{"compound": "hafnium zirconium niobium nitride Hf2ZrNbN4", "space_group": "P-6m2, hexagonal", "system": "tungsten on the zirconium site (W(Zr)), 1 in 4", "method": "r2SCAN", "near-Fermi-level density of states (DOS, window half-width ≈ 0.4 eV) [states/eV per atom]": 0.342}
{"compound": "Pt-Pd-Sn compound Pt2Pd8Sn", "space_group": "C2/m, monoclinic", "method": "r2SCAN", "near-Fermi-level density of states (DOS, window half-width ≈ 0.4 eV) [states/eV per atom]": 1.107}
{"compound": "BaOsFeO6", "space_group": "P312", "system": "neutral Fe interstitial, 27-atom cell", "method": "PBEsol", "near-Fermi-level density of states (DOS, window half-width ≈ 0.4 eV) [states/eV per atom]": 0.527, "spin polarization ratio near the Fermi energy [%]": -47.55, "net spin magnetic moment per cell [μ_B]": 3.998, "largest on-site spin moment [μ_B]": 1.194}
{"compound": "Pd-Au-Cu compound Pd5Au2Cu", "space_group": "I4/mmm, tetragonal", "system": "platinum on the gold site (Pt(Au)), 12.5% Pt", "method": "r2SCAN", "near-Fermi-level density of states (DOS, window half-width ≈ 0.4 eV) [states/eV per atom]": 1.044}
{"compound": "Zr-Ti-Nb-Ni compound Zr2Ti2Nb2Ni9", "space_group": "P1, triclinic", "method": "HSE06", "near-Fermi-level density of states (DOS, window half-width ≈ 0.4 eV) [states/eV per atom]": 0.633}
{"compound": "calcium copper phosphide CaCu4P2", "space_group": "R-3m, rhombohedral", "system": "silicon on the phosphorus site (Si(P)), 1 in 8", "method": "rVV10", "near-Fermi-level density of states (DOS, window half-width ≈ 0.4 eV) [states/eV per atom]": 0.234}
{"compound": "Zr-Pd compound Zr3Pd4", "space_group": "R-3, rhombohedral", "system": "lithium on the palladium site (Li(Pd)) (site 2 of 3), 1 in 16", "method": "PBEsol", "near-Fermi-level density of states (DOS, window half-width ≈ 0.4 eV) [states/eV per atom]": 0.783}
{"compound": "LaMoO4", "space_group": "C2/c", "method": "r2SCAN", "near-Fermi-level density of states (DOS, window half-width ≈ 0.4 eV) [states/eV per atom]": 0.206, "spin polarization ratio near the Fermi energy [%]": 97.07, "largest on-site spin moment [μ_B]": 0.542}
{"compound": "Hf-Ru-Rh-In compound HfRuRhIn", "space_group": "F-43m, cubic", "method": "r²SCAN+SOC", "near-Fermi-level density of states (DOS, window half-width ≈ 0.4 eV) [states/eV per atom]": 0.175}
{"compound": "Ta-Nb compound Ta3Nb2", "space_group": "I4/mmm, tetragonal", "system": "neutral niobium antisite on the tantalum site (Nb(Ta)) (next to 8 Nb), 25-atom cell", "method": "PBEsol", "near-Fermi-level density of states (DOS, window half-width ≈ 0.4 eV) [states/eV per atom]": 1.355}
{"compound": "Zr-Pt-Ga compound Zr4PtGa3", "space_group": "Pmm2, orthorhombic", "system": "neutral interstitial gallium (Ga(i)), 32-atom cell", "method": "PBEsol", "near-Fermi-level density of states (DOS, window half-width ≈ 0.4 eV) [states/eV per atom]": 0.684}
{"compound": "SrAg3Al2", "space_group": "P6/mmm", "method": "r2SCAN", "near-Fermi-level density of states (DOS, window half-width ≈ 0.4 eV) [states/eV per atom]": 0.426}
{"compound": "HfZrCS", "space_group": "P-3m1, trigonal", "system": "bromine on the sulfur site (Br(S)), 1 in 8", "method": "r²SCAN+SOC", "near-Fermi-level density of states (DOS, window half-width ≈ 0.4 eV) [states/eV per atom]": 0.247}
{"compound": "As10Te3", "space_group": "R-3m, rhombohedral", "method": "LDA", "near-Fermi-level density of states (DOS, window half-width ≈ 0.4 eV) [states/eV per atom]": 0.174}
{"compound": "TaW3S3Se5", "space_group": "P3m1, trigonal", "method": "r²SCAN+D3(BJ)", "near-Fermi-level density of states (DOS, window half-width ≈ 0.4 eV) [states/eV per atom]": 0.196}
{"compound": "Pt-In-Ga compound Pt3In8Ga", "space_group": "Pm-3m, cubic", "system": "aluminum on the platinum site (Al(Pt)), 1 in 6", "method": "r2SCAN", "near-Fermi-level density of states (DOS, window half-width ≈ 0.4 eV) [states/eV per atom]": 0.311}
{"compound": "La2Au6Al", "space_group": "P-3m1", "system": "neutral H interstitial, 27-atom cell", "method": "rMS-RPBEl", "near-Fermi-level density of states (DOS, window half-width ≈ 0.4 eV) [states/eV per atom]": 0.428}
{"compound": "Fe-Ru-Co-Ni compound Fe2RuCo5Ni2", "space_group": "Cm, monoclinic", "method": "r2SCAN", "near-Fermi-level density of states (DOS, window half-width ≈ 0.4 eV) [states/eV per atom]": 0.876, "spin polarization ratio near the Fermi energy [%]": -53.91, "largest on-site spin moment [μ_B]": 2.777}
{"compound": "Ti2NbAl5", "space_group": "I4/mmm", "system": "Ga substituting for Al (next to 8 Al and 4 Nb), 1 in 25", "method": "r2SCAN", "near-Fermi-level density of states (DOS, window half-width ≈ 0.4 eV) [states/eV per atom]": 0.546}
{"compound": "Mn-Fe-Pt-Ni compound MnFe6Pt2Ni", "space_group": "P4mm, tetragonal", "system": "cobalt on the iron site (Co(Fe)) (next to 8 Fe and 4 Ni), 16.7% Co", "method": "PBEsol", "near-Fermi-level density of states (DOS, window half-width ≈ 0.4 eV) [states/eV per atom]": 1.072, "spin polarization ratio near the Fermi energy [%]": -26.99, "net spin magnetic moment per cell [μ_B]": 15.08, "largest on-site spin moment [μ_B]": 2.878}
{"compound": "palladosilicide (palladium silicide)", "system": "aluminum on the palladium site (Al(Pd)) (11-fold site), 8.33% Al", "method": "PBEsol", "near-Fermi-level density of states (DOS, window half-width ≈ 0.4 eV) [states/eV per atom]": 0.228}
{"compound": "Ge2Si3C2", "space_group": "Cm, monoclinic", "system": "neutral carbon vacancy defect (Vac(C)) (site 2 of 4), 42-atom cell", "method": "r²SCAN+SOC", "near-Fermi-level density of states (DOS, window half-width ≈ 0.4 eV) [states/eV per atom]": 0.135}
{"compound": "HfTi5NbN7", "space_group": "Imm2", "method": "mBEEF", "near-Fermi-level density of states (DOS, window half-width ≈ 0.4 eV) [states/eV per atom]": 0.415}
{"compound": "lanthanum cobalt germanide LaCoGe3", "space_group": "I4mm, tetragonal", "system": "gallium on the germanium site (Ga(Ge)) (5-fold site), 1 in 15", "method": "SG4", "near-Fermi-level density of states (DOS, window half-width ≈ 0.4 eV) [states/eV per atom]": 0.396}